DFT results

When the reaction Mo(cht)(CO)3 → Mo(cht)(CO)2* + CO* (Mo(cht)(CO)3 = tricarbonyl(cycloheptatriene)molybdenum) at a full inhibitor layer of 3-hexyne (bound by hexyne → C6H9* + ½ H2; 3.4 per nm²), less one molecule per cell, on clean (110) facet of W (supercell area 1.48 nm², p_gas = 10 Pa) is calculated with transition-state theory on rev-vdW-DF2//r2SCAN+rVV10 (remark: not checked against measurements; from a constrained structure, not a true saddle; the rate leaves out the wait in a deeper state, so may be far too fast; the top may be a constrained point on the way into the layer; with estimated vibrations), the log10 of the reactive sticking probability at 250 °C is -6.2.
When the reaction [C4H9S]* + Ru(EtCp)(NC4H4) → EtCp* + [C4H9S]Ru(NC4H4) (Ru(EtCp)(NC4H4) = (ethylcyclopentadienyl)(pyrrolyl)ruthenium) at a full inhibitor layer of butanethiol (bound by BuSH → C4H9S* + ½ H2; 6.1 per nm²), less one molecule per cell, on bare Cu(111) (1.48 nm² cell) is calculated with r2SCAN+rVV10 (remark: an inhibitor lifts off the surface, over an unknown barrier; an unconfirmed saddle; includes a rearrangement of the surface), the transition-state Ru–S distance (reacting atoms) is 2.41 Å, the smallest of 5 reacting Ru–C interatomic distances at the saddle point is 2.23 Å, the longest reacting Ru–C bond distance in the transition-state structure, of 5 is 2.79 Å and the transition-state C–Cu distance (reacting atoms) is 2.72 Å.
We ran HSE06-D3(BJ)//r2SCAN+rVV10 on the reaction O-H* + Hf(NEtMe)4 → O-Hf(NEtMe)3* + HNEtMe (Hf(NEtMe)4 = tetrakis(ethylmethylamido)hafnium) at a full inhibitor layer of ethanol (bound by EtOH + OH* → C2H5O* + H2O; 5.9 per nm²) on amorphous HfO2 with 6.7 OH/nm² (cell footprint 1.19 nm²) (remark: not checked against measurements; a lower path may exist; from a constrained structure, not a true saddle; one patch of a glass that a learned potential made) and found that its TS energy relative to separated reactants is 4.55 eV and its transition-state destabilization by the inhibitor (positive if raised), inhibited minus uninhibited surface at their respective best sites is 6.74 eV.
We ran transition-state theory on rev-vdW-DF2//r2SCAN+rVV10 on the reaction MoOCl4 → MoOCl3* + Cl* on clean (0001) facet of Ru (supercell area 1.01 nm², p_gas = 10 Pa) (remark: this method missed its lab check on sticking probabilities; a lower, reacted state exists; an upper limit; no saddle was found) and found that its log10 of the reactive sticking probability at 250 °C is 0.0.
When the reaction Ru(PhEt)(Et-chd·H)* + H2 → Ru(Et-chd·H)(H2)* + PhEt (with the co-reactant's H-H bond parted) on amorphous TiO2 with 4.1 OH per nm², carrying the product of O-H* + Ru(PhEt)(Et-chd) → O-Ru(PhEt)(Et-chd·H)* (1.46 nm² cell, gas at 10 Pa) is calculated with transition-state theory on rev-vdW-DF2//r2SCAN+rVV10 (remark: not checked against measurements; a lower path may exist; an approximate top, which may be no true saddle; one patch of a glass that a learned potential made; the precursor's own reaction is doubtful), the E_a(from adsorbed state, 250 °C) in the Arrhenius rate law is 1.30 eV, the log10 of the forward rate constant from the adsorbed state (s⁻¹) at 250 °C is -0.7 and the log10 of the reactive sticking probability at 250 °C is -13.3.
When the reaction Mo(NtBu)2(NMe2)* + H2 → MoH(NtBu)2* + HNMe2 on β-Si3N4(0001) with 6.0 OH and 6.0 NH per nm², carrying the product of O-H* + Mo(NtBu)2(NMe2)2 → O-Mo(NtBu)2(NMe2)* + HNMe2 (1.50 nm² cell) is calculated with HSE06-D3(BJ)//r2SCAN+rVV10 (remark: not checked against measurements; the precursor's own reaction is doubtful; the reference surface relaxed to a lower form; the slab has a lower form), the TS energy relative to separated reactants is 1.36 eV, the reaction energy to the adsorbed products, relative to the separated reactants is -0.21 eV, the net reaction energy with reactants and products at infinite separation is 0.79 eV and the desorption energy of the gaseous by-product is 1.00 eV.
When (dimethylamino)dimethyl(octyl)silane adsorbed on bare TiN(100) surface (cell footprint 1.78 nm²) is calculated with r2SCAN+rVV10 (remark: not checked against measurements; crowded by its periodic images), the energy of molecular adsorption, with negative values meaning bound is -1.89 eV.
We ran transition-state theory on ωB97M-V//r2SCAN+rVV10 on the reaction O-H* + Ru(tmm)(CO)3 → O-Ru(CO)3(tmm·H)* (Ru(tmm)(CO)3 = tricarbonyl(trimethylenemethane)ruthenium) at a full inhibitor layer of (dimethylamino)dimethyl(octyl)silane (bound by SiMe2(nOct)(NMe2) + H* → SiC10H23* + C2H7N; 2.8 per nm²) on amorphous SiO2 with 4.1 OH/nm² (supercell area 1.45 nm², p_gas = 10 Pa) (remark: not checked against measurements; from a constrained structure, not a true saddle; one patch of a glass that a learned potential made; the final products' energy is unknown; the slab has a lower form; with estimated vibrations) and found that its log10 of the site-normalized net reaction rate in s⁻¹ at 150 °C, with competing channels neglected is -38.0, its log10 of the site-normalized net reaction rate in s⁻¹ at 250 °C, with competing channels neglected is -31.0 and its log10 of the site-normalized net reaction rate in s⁻¹ at 350 °C, with competing channels neglected is -26.3.
When MoO2Cl2 adsorbed on a full inhibitor layer of pyridine (bound by pyridine → C5H4N* + ½ H2; 5.2 per nm²) on bare cubic TaN(100), distorted (cell footprint 1.54 nm²) is calculated with transition-state theory on rev-vdW-DF2//r2SCAN+rVV10 (remark: not checked against measurements; the adsorbed precursor is ionized, so this holds only at about one per cell; the ideal slab's distortion is peculiar to this cell; the reference layer relaxed to a lower form; with estimated vibrations), the Arrhenius activation energy of molecular desorption at 400 °C is 0.88 eV, the log10 of the rate coefficient for molecular desorption in s⁻¹ at 250 °C is 7.9, the log10 of the rate coefficient for molecular desorption in s⁻¹ at 400 °C is 9.8 and the log10 of the rate coefficient for molecular desorption in s⁻¹ at 550 °C is 11.0.
We ran rev-vdW-DF2//r2SCAN+rVV10 on the reaction Ru(tmm)(CO)3 → Ru(tmm)(CO)2* + CO (Ru(tmm)(CO)3 = tricarbonyl(trimethylenemethane)ruthenium) on bare a-Al2O3 (cell footprint 1.11 nm²) (remark: r2SCAN+rVV10 missed its lab check on barriers; one patch of a glass that a learned potential made; the adsorbed molecule has a nearly broken bond) and found that its activation barrier from the adsorbed state is 1.36 eV.
When (cyclopentadienyl)tris(dimethylamido)hafnium adsorbed on Si0.5Ge0.5(100)-2×1 surface with one hydrogen atom bonded to each end of every dimer (cell footprint 1.22 nm²) is calculated with r2SCAN+rVV10 (remark: one random arrangement of the alloy), the closest approach of the molecule's N to any surface H atom is 2.48 Å.
When the reaction MoO2(acac)* + H2 → (MoO2(acac)·H2)* (with its H-H bond parted) on amorphous MoO3 with 4.1 OH per nm² (a model of molybdenum's native oxide), carrying the product of O-H* + MoO2(acac)2 → O-MoO2(acac)* + Hacac (supercell area 1.46 nm², p_gas = 10 Pa) is calculated with transition-state theory on optB88-vdW//r2SCAN+rVV10 (remark: not checked against measurements; from a constrained structure, not a true saddle; one patch of a glass that a learned potential made; the precursor's own reaction is doubtful; with estimated vibrations), the log10 of the site-normalized net reaction rate in s⁻¹ at 150 °C, with competing channels neglected is -17.4, the log10 of the site-normalized net reaction rate in s⁻¹ at 250 °C, with competing channels neglected is -13.4, the log10 of the site-normalized net reaction rate in s⁻¹ at 350 °C, with competing channels neglected is -11.5 and the log10 of the site-normalized net reaction rate in s⁻¹ at 450 °C, with competing channels neglected is -11.3.
When the reaction Mo(CO)6 → Mo(CO)5* + CO* at a full inhibitor layer of iodoethane (bound by EtI → C2H5* + I*; 2.6 per nm²), less one molecule per cell, on bare Mo(110) (1.54 nm² cell, gas at 10 Pa) is calculated with transition-state theory on r2SCAN+rVV10 (remark: not checked against measurements; from a constrained structure, not a true saddle; other bonds change too; the inhibitors move aside, over an unknown barrier; the rate leaves out the wait in a deeper state, so may be far too fast; the top is only an upper limit; the top may be a constrained point on the way into the layer; with estimated vibrations), the common logarithm of the rate coefficient for the reverse process (per second) at 250 °C is -13.4 and the log10 of the reactive sticking probability at 250 °C is 0.0.
We ran transition-state theory on rev-vdW-DF2//r2SCAN+rVV10 on the reaction C5H14NSi* → CH2* + C4H12NSi* at a full inhibitor layer of (dimethylamino)trimethylsilane (bound by SiMe3(NMe2) → SiC5H14N* + ½ H2; 0.9 per nm²) on pristine NiSi(010) in the Pnma setting, where b is the smallest lattice parameter (cell footprint 1.13 nm²) (remark: r2SCAN+rVV10 missed its lab check on layers' densities and losses; the slab has a lower form; with estimated vibrations) and found that its Arrhenius activation energy of the forward reaction at 250 °C is 1.83 eV, its base-10 logarithm of the forward rate constant in s⁻¹ at 250 °C is -4.3 and its lg(r_f / s⁻¹) per site, reverse reaction excluded, T = 250 °C is -4.3.